{"compound": "Pb2HgO2Cl2", "space_group": "No. 12", "system": "two-dimensional structure, 1 layer", "method": "r2SCAN+rVV10", "calculated smallest direct gap [eV]": 3.587}
{"compound": "Mg2Pd8Zn", "space_group": "No. 123", "system": "point defect Cd_Pd (site 1 of 3), 1 in 32", "method": "HSE06", "substitutional energy [eV]": -0.87}
{"compound": "(100) Sc2Ga3AlN6 surface", "space_group": "No. 12", "system": "4.5 Å film", "method": "HSE06", "nearest-neighbor distance averaged over all atoms [angstrom]": 1.987, "slab thickness between the outermost nuclei [angstrom]": 3.079, "smallest interatomic separation [angstrom]": 1.936}
{"compound": "(311) CaF2 surface", "space_group": "No. 225", "system": "8.2 Å film", "method": "LDA", "conduction band minimum below the vacuum level [eV]": 1.77}
{"compound": "(100) Zn2GaNO2 surface", "space_group": "No. 36", "system": "9.6 Å film", "method": "HSE06", "conduction band minimum below the vacuum level [eV]": 3.39}
{"compound": "BiTeSe4", "space_group": "No. 10", "system": "two-dimensional structure, 2 layers", "method": "rVV10", "density of states N(E) averaged over approximately EF ± 0.2 eV [states/eV per atom]": 0.529}
{"compound": "TiCoGe", "space_group": "No. 186", "method": "LDA", "remark": "doubtful: it includes the strain energy of another functional's geometry", "formation energy [eV per atom]": -0.64}
{"compound": "Sc4InSnC2", "space_group": "No. 187", "system": "point defect La_Sc (site 1 of 2), 1 in 16", "method": "r2SCAN", "substitutional energy [eV]": 1.81}
{"compound": "Ga2NP", "space_group": "No. 1", "method": "PET-MAD-S 1.6 (machine-learned potential)", "cell volume per atom [Å3/atom]": 15.3}
{"compound": "RhCoP", "space_group": "No. 129", "system": "point defect P_Co×, 24-atom cell", "method": "r2SCAN", "density of states N(E) averaged over approximately EF ± 0.4 eV [states/eV per atom]": 0.486}
{"compound": "Sr2AuIn7", "space_group": "P4mm", "system": "neutral B interstitial, 30-atom cell, from the pure elements", "method": "PET-MAD-S 1.6 (machine-learned potential)", "formation energy [eV]": 2.82}
{"compound": "La2Pd2Te", "space_group": "No. 127", "method": "PBEsol", "lattice constant a [angstrom]": 7.813, "cell parameter along the c axis [angstrom]": 3.925, "ρ [g/cm^3]": 8.569, "nearest-neighbor distance averaged over all atoms [angstrom]": 2.883, "smallest interatomic separation [angstrom]": 2.719}
{"compound": "Cd2HgZnSe4", "space_group": "No. 115", "system": "point defect V_Zn×, 32-atom cell", "method": "HSE06", "remark": "doubtful: the run may have ended in a false, metastable or unconverged electronic or spin state", "calculated largest eigenvalue gap in the neighborhood of the Fermi level [eV]": 1.070}
{"compound": "MgZnHfO4", "space_group": "No. 74", "system": "point defect Mg_Hf×, 28-atom cell", "method": "r2SCAN", "average outward relaxation of the first-neighbor shell around the defect [angstrom]": 0.020, "displacement d_max of the most displaced host atom [angstrom]": 0.093}
{"compound": "stannite-type Cu2HgSnTe4", "system": "point defect Tl_Hg, 1 in 5", "method": "r2SCAN", "lattice constant a [angstrom]": 6.280, "cell parameter along the c axis [angstrom]": 12.40, "lattice volume change on a per-atom basis [%]": 0.815}
{"compound": "(11-20) CaCdPH surface", "space_group": "No. 186", "system": "6.3 Å film", "method": "HSE06", "ionization potential (IP) [eV]": 4.92}
{"compound": "TiW2", "space_group": "I4/mmm", "system": "(001) surface, 9.5 Å film", "method": "r2SCAN+SOC", "E_vac − EF [eV]": 4.03}
{"compound": "(100) SrCuSeF surface", "space_group": "No. 129", "system": "8.0 Å film", "method": "LDA", "ionization potential (IP) [eV]": 4.09}
{"compound": "(110) Zr2Ru3PdSi3 surface", "space_group": "No. 38", "system": "7.1 Å film", "method": "HSE12", "remark": "doubtful: it includes the strain energy of another functional's geometry", "E_surf [J/m²]": 2.22}
{"compound": "Ga2Al2SbP3", "space_group": "No. 6", "method": "SevenNet-0 (machine-learned potential)", "polycrystalline shear modulus in the Voigt-Reuss-Hill approximation [GPa]": 29.39, "E_Hill [GPa]": 77.61, "largest normal-mode wavenumber at the simulation cell's Brillouin-zone center [cm⁻¹]": 423.9, "mixing energy relative to GaAlSb2 and GaAlP2 in the R3m structure [meV per atom]": 34.96, "VRH Poisson's ratio": 0.321, "HV (empirical estimate) [GPa]": 4.437}
{"compound": "(100) ordered Rb0.5Li0.5Br surface", "space_group": "No. 71", "system": "10.7 Å film", "method": "vdW-DF3-opt2", "ionization potential (IP) [eV]": 6.04}
{"compound": "(10-10) C14 TiCr2 surface", "system": "12.5 Å film", "method": "PBEsol", "E_surf [J/m²]": 3.11}
{"compound": "Cr2AlC", "space_group": "R-3m", "system": "(11-20) surface, 7.0 Å film", "method": "PBEsol", "E_vac − EF [eV]": 4.09}
{"compound": "(100) CeSbTe surface", "space_group": "No. 129", "system": "8.6 Å film", "method": "PBEsol+SOC", "E_vac − EF [eV]": 4.00}